| Compound | Method | Remark | Oxygen coverage [ML] |
|---|---|---|---|
| O adsorbed on monolayer Rh on Ir(111) after exposure to 100 L of O$_{2}$ at 600 K | kinetic Monte Carlo on r2SCAN (VASP) | - | 0.49 |
| oxygen adsorbed on Mo(110) after dosing 99 L O$_{2}$ at 450 K | kinetic Monte Carlo on r2SCAN (VASP, hop ceiling: 5, runs: 32) | - | 0.76 |
| O adsorbed on monolayer Pt on Ru(0001) after exposure to 30 L of O$_{2}$ at 200 K | kinetic Monte Carlo on r2SCAN (VASP) | - | 0.00 |
| oxygen adsorbed on W(110) after dosing 1.38 L O$_{2}$ at 300 K | kinetic Monte Carlo on BEEF-vdW (VASP, hop ceiling: 3, runs: 64) | - | 0.35 |
| oxygen adsorbed on Rh(111) after dosing 30 L O$_{2}$ at 400 K | kinetic Monte Carlo on the mean of r2SCAN and BEEF-vdW | - | 0.44 |
| O adsorbed on monolayer Pd on Au(111) after exposure to 1 L of O$_{2}$ at 700 K | kinetic Monte Carlo on the mean of r2SCAN and BEEF-vdW | - | 0.01 |
| O adsorbed on monolayer Ru on Re(0001) after exposure to 30 L of O$_{2}$ at 400 K | kinetic Monte Carlo on the mean of r2SCAN and BEEF-vdW | a saddle wasn't confirmed | 0.59 |
| oxygen on Ni(111), after 10 L of O2 at 300 K | kinetic Monte Carlo on the mean of r2SCAN and BEEF-vdW | a bulk oxide is more stable | 0.40 |